crystal; space group; case; functional; remark; result
monoclinic Al2In2AsSb3; C2; -; OFR2; -; formation energy -0.2 eV/atom
orthorhombic PdAu3; Pmm2; -; r2SCAN+SOC; -; density of states within about 0.4 eV of the Fermi level 0.355 states/eV per atom
SrLaCo; Cmcm; (100) surface, 3.9 Å film; DFT (r2SCAN); doubtful: a label or description may not fit the structure that was computed; surface energy 0.6 J/m2
trigonal InGaTe (11-20) surface; P3m1; 4.2 Å film; MACE-MPA-0 (machine-learned potential); doubtful; surface energy 0.2 J/m2
tetragonal Cs3TaO4; I-42m; -; r2SCAN+D3(BJ)-ATM; -; formation energy -2.4 eV/atom
trigonal NbSn3S8; P3m1; -; r2SCAN+D3(BJ); -; density of states within about 0.4 eV of the Fermi level 0.185 states/eV per atom
hexagonal TiNi2Al; P63/mmc; -; DFT (LDA); -; density of states within about 0.4 eV of the Fermi level 0.698 states/eV per atom
orthorhombic CaScCuS2Te; Cmcm; neutral Te on the S site, 36-atom cell; DFT-PBEsol; -; calculated gap between filled and empty levels 0.000 eV
orthorhombic PbN3Br (010) surface; Pnma; 8.4 Å film; HISS; -; calculated smallest direct gap 4.100 eV
SrPt2Ge; P63/mmc; (11-20) surface, 10.8 Å film; hybrid DFT (HSE06); doubtful: it includes the strain energy of another functional's geometry; surface energy 1.0 J/m2
monoclinic VSn2S5Se; Cm; two-dimensional structure, 2 layers; MGGAC; doubtful; electron affinity 6.6 eV
CoNi4; C2/m; -; MEAM (force field); -; "shear modulus (Hill average) 92.88 GPa; Young's modulus (Hill average) 241.1 GPa; Poisson's ratio (Hill average) 0.298; longitudinal speed of sound in a polycrystal 6.021 km/s; transverse speed of sound in a polycrystal 3.232 km/s; elastic Debye temperature 483.6 K"
rhombohedral AgIn3Sn2S8; R3m; substitutional Te on the S site (next to 1 Ag, 2 In and 1 Sn), 1 in 16; r2SCAN+rVV10; -; substitution energy 0.9 eV
Mg2Zn3S4Se; I-4m2; P substituting for S (next to 4 Zn), 1 in 12; MACE-MPA-0 (machine-learned potential); -; substitution energy 1.6 eV
orthorhombic Bi2Fe4O9; Pbam; substitutional Cd on the Bi site, 1 in 4; r2SCAN+rVV10; "not the ground state; doubtful: it includes the strain energy of another functional's geometry"; substitution energy 1.7 eV
monoclinic HgZn3S3Te; Cm; neutral S vacancy defect (site 3 of 3), 32-atom cell; PBEsol+D3(BJ); -; "calculated widest gap near the Fermi level 0.248 eV; calculated gap between filled and empty levels 0.248 eV"
In2Al3BAs6; Cm; neutral Al vacancy (site 1 of 3), 36-atom cell, from the pure elements; DFT (r2SCAN); -; formation energy 3.9 eV
orthorhombic Sn3Si4Ge7; Imm2; -; hybrid DFT (HSE06); -; "calculated widest gap near the Fermi level 0.551 eV; calculated gap between filled and empty levels 0.551 eV"
orthorhombic Ca2MgTe2S; Immm; -; DFT-PBEsol; -; formation energy -1.5 eV/atom
Si2CGe; C2; (100) surface, 17.2 Å film; DFT (r2SCAN); -; calculated smallest direct gap 0.609 eV
tetragonal SnGe2N4; I-42d; neutral Sn on the Ge site, 28-atom cell, from the pure elements; AM05; doubtful: it includes the strain energy of another functional's geometry; formation energy 0.9 eV
tetragonal SrIr2Si2 (100) surface; I4/mmm; 16.4 Å film; hybrid DFT (HSE06); -; density of states within about 0.2 eV of the Fermi level 0.346 states/eV per atom
monoclinic Sc6Zr2O; C2/m; -; DFT-PBEsol; -; bulk modulus 73 GPa
monoclinic Mg5Pd6Sn (001) surface; P2/m; 13.2 Å film; DFT (r2SCAN); -; "mean distance to the nearest neighbour 2.704 Å; distance between the film's outermost nuclei 11.30 Å; shortest distance between two atoms 2.627 Å"
Rb2LiRhH6; P-3m1; (11-20) surface, 5.9 Å film; PET-OMat-S (machine-learned potential); -; surface energy 0.3 J/m2
TiV2N; P4/nmm; Hf substituting for Ti, 1 in 8; hybrid DFT (HSE06); -; substitution energy 0.4 eV
orthorhombic ScInTe3; Cmc21; -; DFT (LDA); -; hole mass (harmonic mean over directions) 0.368 m_e
delafossite YCuO2; R-3m; substitutional Hg on the Cu site, 1 in 7; WC; doubtful: it includes the strain energy of another functional's geometry; substitution energy 1.2 eV
triclinic Ba2NiTe4O10Cl2; P-1; substitutional N on the O site (site 5 of 5), 1 in 20; BEEF-vdW; doubtful: it includes the strain energy of another functional's geometry; substitution energy 4.4 eV
rhombohedral Y8GaGe3Te4; R-3m; neutral Ge on the Te site (site 2 of 2), 32-atom cell, from the pure elements; DFT-PBEsol; -; formation energy 2.1 eV
monoclinic Ca4Cu2S5O; C2/m; -; DFT-PBEsol; -; density of states within about 0.4 eV of the Fermi level 0.111 states/eV per atom
monoclinic In4HgTe3 (010) surface; P2/c; 8.7 Å film; hybrid DFT (HSE06); doubtful: it includes the strain energy of another functional's geometry; surface energy 0.3 J/m2